First-principles data

With WC, we obtain for Nb2AlC MAX phase (fixed Nb2GaC cell) a density of states within about 0.2 eV of the Fermi level of 0.397 states/eV per atom.

Calculations on trigonal ordered Ga0.5Al0.5N (P3m1) ((11-20)-plane biaxial strain: +1%) with SevenNet-0 (machine-learned potential) yield a volume of 11.3 Å³ per atom.

With DFT-r2SCAN, we obtain for trigonal TaNbC (P3m1) a formation energy of -0.68 eV per atom.

With DFT-PBEsol, we obtain for trigonal SrGe2 (remark: without LO-TO splitting) a highest zone-center phonon frequency of 222 cm⁻¹.

With DFT-PBEsol, we obtain for rhombohedral NaNCO (R3m) a calculated smallest direct gap of 4.573 eV.

With PW91, we obtain for B2 RuTi (Pm-3m) a density of states within about 0.4 eV of the Fermi level of 0.302 states/eV per atom.

With DFT-PBEsol, we obtain for trigonal YGaN2 (P3m1) (-2.25% (11-20) biaxial strain, out-of-plane dimension fixed) a mean electron effective mass of 0.15 electron masses.

Calculations on InGaNAs (R3m) with PET-OMat-S (machine-learned potential) yield a shear modulus (Hill average) of 14.72 GPa, a Young's modulus (Hill average) of 41.13 GPa, an elastic constant C11 of 70.55 GPa, an elastic constant C12 of 53.37 GPa, an elastic constant C13 of 61.61 GPa and an elastic constant C33 of 143.5 GPa.